Crystal, Space group, System, Method, Result
rhombohedral ordered Mg0.75Zn0.25O, "R-3m, no. 166", -, SevenNet-l3i5 (machine-learned potential), compression modulus 147 GPa
Hf2Ti3N5, I4/mmm, +2.25% uniaxial strain along [100], DFT (PBEsol), atomic volume 10.4 Å³ per atom
monoclinic Cs6FeCoO5, "Cm, no. 8", -, PBE+U, atomic volume 26.9 Å³ per atom
trigonal Pt2Al3, "P-3m1, no. 164", -, DFT (r2SCAN), atomic volume 15.9 Å³ per atom
AlBP2, -, sheet, DFT (PBE), mean 2D Young's modulus 82.88 N/m
LuGa2AlO6, R3, -, SevenNet-l3i5 (machine-learned potential), atomic volume 10.6 Å³ per atom
trigonal PbSi3C2Ge2, "P3m1, no. 156", -, rev-vdW-DF2, atomic volume 16.6 Å³ per atom
orthorhombic RbYOTe, "Pmm2, no. 25", (001) plane strained biaxially by -1.5%, DFT (PBEsol), wavenumber of the lowest-lying optical phonon at the Brillouin zone centre (negative if imaginary) 42.99 cm^-1
YScInN3, Imm2, on the lattice of YScGaN3, DFT (r2SCAN), average electron effective mass 0.40 m_0
Co2RuAl, Fm-3m, -, PET-OMat-S (machine-learned potential), wavenumber of the lowest-lying optical phonon at the Brillouin zone centre (negative if imaginary) 194.4 cm^-1
orthorhombic AuInSn, "Amm2, no. 38", under uniaxial strain of +2% in the [001] direction, DFT (PBEsol), calculated band gap 0.00 eV
trigonal ordered SnS0.5Se1.5, "P-3m1, no. 164", (0001) plane strained biaxially by +0.5%, GLLB-SC, m_h* (harmonic average over directions) 0.648 m_0